DFT results

formula & case & method & remark & Δ(E$_{CBM}$ − E$_F$) at the top interface relative to the stoichiometric termination [eV] \\
\hline
polar Pca2_1 Hf$_{0.5}$Zr$_{0.5}$O$_2$(001) slab between the (110) faces of two molybdenum electrodes shorted together & 8 cation planes thick, ordered alloy, bcc Mo strained to fit the film, abrupt single-domain model, polarization counted from cubic fluorite, with Sc in place of all the outermost cations and 1/2 O removed for each outermost cation at its top interface, polarized toward the top interface & r2SCAN+rVV10 & not checked against measurements; the film became distorted at an interface & -0.69 \\
polar Pca2_1 HfO$_2$(111) slab between the (0001) faces of two ruthenium electrodes shorted together & 6 cation planes thick, hcp Ru strained to fit the film, abrupt single-domain model, polarization counted from cubic fluorite, with 1/2 O removed and 1/2 F added for each outermost cation at its top interface, polarized toward the top interface & LDA on r2SCAN+rVV10 geometries & not checked against measurements & -0.11 \\
polar Pca2_1 Hf$_{0.5}$Zr$_{0.5}$O$_2$(001) slab between the (110) faces of two tungsten electrodes shorted together & 8 cation planes thick, ordered alloy, bcc W strained to fit the film, abrupt single-domain model, polarization counted from cubic fluorite, with Nb in place of all the outermost cations and 1/2 O added for each outermost cation at its top interface, polarized toward the top interface & RPBE on r2SCAN+rVV10 geometries & not checked against measurements & -0.37 \\
slab of Pca2_1 Hf$_{0.5}$Zr$_{0.5}$O$_2$(111) in contact on both sides with the (111) surface of short-circuited platinum electrodes & 6 cation planes thick, ordered alloy, fcc Pt strained to fit the film, abrupt single-domain model, polarization counted from cubic fluorite, with 1/2 O removed and 1/2 N added for each outermost cation at its top interface, polarized away from the top interface & LDA on r2SCAN+rVV10 geometries & not checked against measurements; an electrode reconstructed in the reference capacitor & -0.30 \\